Simulation summary

Formula & Case & Functional & Smallest Cl–Hf–O bond angle [deg] & max. bond angle Cl-Hf-O [deg] & θ(O–Hf–O) [deg] \\
\hline
gaseous HfCl3(acac) & name: (acetylacetonato)trichlorohafnium & ωB97X-D3(BJ) & 88 & 166 & 78 \\
gaseous HfCl3(OAc)⁻ & doublet, anion of: (acetato)trichlorohafnium & ωB97X-D3(BJ) & 87 & 153 & 58 \\